{"formula": "germanium", "sg": "No. 189", "xc": "DFT (r2SCAN)", "density ρ [g cm⁻³]": 6.397, "average nearest-neighbor distance [Å]": 2.868, "lattice constant a [Å]": 8.105, "c lattice constant [Å]": 2.983, "average distance from the Ge site to the atoms in its nearest-neighbour shell [Å]": 2.994, "measured": "Ge (α, Fd-3m): density = 5.32 g/cm³"}
{"formula": "BaAu2PbTe4", "sg": "No. 23", "xc": "DFT-PBEsol", "remark": "doubtful: it relaxed to a cell whose proportions differ from the given one's by over 8%", "formation energy per atom [eV per atom]": -0.44}
{"formula": "TaRhCu2", "sg": "No. 119", "xc": "DFT-PBEsol", "elastic tensor component C13 [GPa]": 179.2, "elastic tensor component C33 [GPa]": 344.1, "elastic tensor component C44 [GPa]": 91.27, "free-carrier plasma energy averaged over all directions [eV]": 2.611, "basal-plane Drude plasma energy ħω_p [eV]": 3.034, "free-carrier plasma energy in the c direction [eV]": 1.427}
{"formula": "AgCu2AsTe4", "sg": "No. 121", "xc": "hybrid DFT (HSE06)", "formation energy per atom [eV per atom]": -0.12}